Computed values

Crystal, Case, Functional, Remark, In 3d binding energy relative to the average for indium in the defect-free film [eV]
"a-InGaZnO4 (low density, 4.75 g/cc)", "In atom (with a share of the trapped electrons; neighbours O at 2.12, 2.15, 2.18 and 2.32 Å; nearest metal Ga at 2.81 Å; 1.89 Å from the defect) at an O vacancy (charge 0; the missing O was bonded to 1 In and 2 Ga; nearest metals Ga at 1.5 Å, In at 1.9 Å, Ga at 2.7 Å, Zn at 3.2 Å and Zn at 3.3 Å)", HSE06 ΔSCF on r2SCAN geometries, not checked against measurements; a learned potential made the glass, -0.28